Calculated properties

Q: What does PBEsol on r2SCAN+rVV10 geometries give for perovskite BaTiO3 with 1 Al for Ti and 1 Ta for Ti in 8 formula units (lowest arrangement found, stress-free, space group Cm, pseudocubic axes a ≤ b ≤ c) (remark: not checked against measurements)?
A: The average Born effective charge of Ba along the a axis is 2.79 e, the ⟨Z*bb⟩ of Ba is 2.79 e, the average Born effective charge of Ba along the c axis is 2.82 e, the average Born effective charge of Ti along the a axis is 6.23 e, the ⟨Z*bb⟩ of Ti is 6.23 e and the average Born effective charge of Ti along the c axis is 6.24 e.

Q: What does DFT-HSE06 give for Mg3Hg (R32) (crystal structure from r2SCAN)?
A: The ballistic conductance per unit area across the (0001) plane is 0.432 ×10¹⁵ S/m², the ballistic conductance per unit area across the (10-10) plane is 0.453 ×10¹⁵ S/m², the ballistic conductance per unit area across the (11-20) plane is 0.448 ×10¹⁵ S/m² and the ballistic conductance per unit area across the (10-11) plane is 0.449 ×10¹⁵ S/m².

Q: What does DFT-r2SCAN give for a free-standing 1.82 nm thick (110) film of NiAl (Pm-3m) (9 atomic layers, with 8.6 N atoms/nm² adsorbed in an ordered layer on the top face, 300 K, current along [1-10]) (remark: not checked against measurements; the adsorbed layer is unstable against desorbing as molecules)?
A: The ballistic conductance per unit width is 13.0 G₀/nm, the specific ballistic conductance Gb/A is 0.555 ×10¹⁵ S/m², the per-area ballistic conductance ratio (G/A)/(G/A)_bulk is 0.539, the fraction of bulk conductivity at the same constant scattering time is 0.344 and the ballistic conductance normalised by that of the bare film for the same transport direction is 0.619.

Q: What does r2SCAN with spin–orbit coupling give for CaAl2Ge2 (P-3m1) (crystal structure from r2SCAN) (remark: its Fermi surface is small, so slight doping could change this greatly)?
A: The ballistic conductance per unit area across the (0001) plane is 0.0241 ×10¹⁵ S/m², the ballistic conductance per unit area across the (10-10) plane is 0.0414 ×10¹⁵ S/m², the ballistic conductance per unit area across the (11-20) plane is 0.0416 ×10¹⁵ S/m² and the ballistic conductance per unit area across the (10-11) plane is 0.0392 ×10¹⁵ S/m².

Q: What does rev-vdW-DF2 give for Ru(cyclo[CH2CHCHCHCHCH])(CO)3 on Ru(10-11) (remark: some starts fell apart, so it may be short-lived)?
A: The d(C–H) in the adsorbate is 1.15 Å and the length of the longest C-O bond within the adsorbed species is 1.31 Å.

Q: What does binary-encounter-Bethe (BEB) theory on Hartree-Fock orbitals with an ωB97M-V threshold give for gaseous BeF (name: beryllium monofluoride) (remark: not checked against measurements)?
A: The σ_ion (total, electron impact, 10 eV) is 0.135 Å², the σ_ion (total, electron impact, 12 eV) is 0.392 Å², the σ_ion (total, electron impact, 15 eV) is 0.704 Å², the σ_ion (total, electron impact, 20 eV) is 1.18 Å², the σ_ion (total, electron impact, 30 eV) is 2.00 Å² and the σ_ion (total, electron impact, 50 eV) is 2.64 Å².

Q: What does DFT-r2SCAN give for O vacancy with 2 added H atoms near the amorphous Al2O3/amorphous InGaZn4O7 interface (z = 5.2 Å into amorphous Al2O3, with z = 0 at interface 1) (remark: one site in one model; shallow levels aren't counted; the passivant doesn't stay bonded at the defect; includes a wider rearrangement of the stack)?
A: The stable charge state q for any EF in the a-InGaZn4O7 gap is 4 e.

Q: What does DFT-r2SCAN give for a Ga dangling bond back-bonded to three N atoms near the SiO2/GaN(1-100) interface (0.7 Å into the GaN from interface 2, Fermi level at the VBM of GaN, against H2 molecules) (remark: one site in one model; not checked against measurements)?
A: The defect formation energy from the H-passivated site, charge state +1 is -1.25 eV, the defect formation energy from the H-passivated site, charge state 0 is 0.99 eV and the defect formation energy from the H-passivated site, charge state -1 is 4.15 eV.

Task: estimate the DFT-HSE06 result for an O_Sb center in B3 aluminum antimonide (q = -1, with off-site relaxation of the oxygen atom).
Answer: smallest eigenvalue of the on-site force-constant matrix of O 4.3 eV/Å², middle eigenvalue of the on-site force-constant matrix of O 9.1 eV/Å² and on-site force constant of O along the stiffest direction 14.0 eV/Å²

Q: What does HSE06-D3(BJ)//r2SCAN+rVV10 give for the reaction PHC(CH3)3* → PC(CH3)3* + H* (decomposition of an adsorbed fragment; the group's H moves to a surface Si atom that is three or more bonds from its site, and its P atom bonds to a surface Si atom that is two bonds from its site) at the two atoms of one dimer (Si-PHC(CH3)3 and Si-H) on otherwise bare Si(001)-(2×1) (lateral cell area of 2.36 nm²) (remark: r2SCAN+rVV10 missed its lab check on barriers)?
A: The energy barrier is 1.12 eV and the reverse barrier height Eb,rev is 1.38 eV.

Q: What does r2SCAN+rVV10 give for monoclinic (P21/c) Hf0.5Zr0.5O2 with Al on 3.12% and Y on 3.12% of cation sites and compensating vacancies on 1.56% of O sites (0 GPa, Hf15Zr15AlYO63 quasirandom supercell, single configuration)?
A: The effective CN of Y is 6.7, the mean bond length at Y sites is 2.254 Å, the effective CN of O is 3.4 and the mean bond length at O sites is 2.126 Å.

Q: What does LAK on r2SCAN geometries give for an O atom (neighbours Zn at 2.10 Å (which has 4 O), In at 2.11 Å (6 O), In at 2.11 Å (5 O); 2.42 Å from the defect) at interstitial H (charge 0; as H on metal; nearest metals Zn at 1.7 Å, Zn at 2.0 Å, In at 2.9 Å, In at 3.0 Å and In at 3.2 Å) in amorphous In-Ga-Zn-O (In:Ga:Zn = 3:1:1) (remark: a learned potential made the glass; the structure isn't a minimum in HSE06; this form is never the stable one in HSE06)?
A: The A_iso(¹⁷O) is -42.6 MHz, the ¹⁷O hyperfine tensor eigenvalue closest to zero is -18.4 MHz, the ¹⁷O hyperfine coupling Ayy (intermediate-magnitude principal value) is -18.8 MHz and the largest-magnitude principal component of the oxygen-17 hyperfine interaction is -90.7 MHz.

Q: What does transition-state theory on optB88-vdW//r2SCAN+rVV10 give for acetylacetone (enol) adsorbed on model native oxide of Mo: a-MoO3, 4.1 OH nm⁻² (10 Pa gas pressure, 1.46 nm² cell) (remark: not checked against measurements; a structure isn't fully relaxed; one patch of a glass that a learned potential made)?
A: The log10 θeq of the intact molecule at 250 °C, neglecting reactions is -4.4.

Task: estimate the RPBE//rev-vdW-DF2 result for decomposition of surface-bound SiH3OC(CH3)(CHC(CH3)(O)) to adsorbed acetylacetonate and adsorbed SiH3 on rhodium (211) (acac: acetylacetonate) (remark: a lower, chelated state may have been missed; the path may rise further; it probably has a faster way to split; only an estimate, as no saddle converged; further bonds break past the saddle).
Answer: Ea from the adsorbed reactant 0.19 eV

Q: What does r2SCAN+rVV10 give for the reaction W(CO)6 → W(CO)5* + CO* (dissociative adsorption) on uncovered Mo(110) surface (lateral cell area of 1.12 nm²)?
A: The change in activation energy on including ZPE, with the adsorbed state as the initial state is -0.02 eV, the change in the transition-state energy on including ZPE, versus separated reactants is -0.12 eV, the zero-point energy correction to the adsorption energy before reaction is -0.11 eV and the zero-point energy correction to the reaction energy from the separated reactants to the product is -0.11 eV.

Q: What does DFT-r2SCAN give for cleavage on the (211) plane of RuAl (Pm-3m) (cut between atomic planes 1.22 Å apart, with Ru and Al outermost on both sides) (remark: not checked against measurements; r2SCAN probably overstates the clean faces' magnetism)?
A: The relaxed cleavage energy (sum over both faces, 1×1 cell) is 5.49 J/m^2, the ideal work of separation W_sep to create two unrelaxed surfaces is 5.69 J/m^2, the σ_max of the rigid traction–separation curve is 35.2 GPa, the displacement jump at peak traction is 0.6 Å and the rigid W_sep per broken bond is 0.48 eV.